KNaNiF4 (space group Fmm2), +2% biaxial strain in the (110) plane; PET-OMat-S+D3(BJ) (machine-learned potential); V/N: 14 Å^3/atom
HfCrN2 (space group P-6m2); PET-OMat-S (machine-learned potential); V/N: 10 Å^3/atom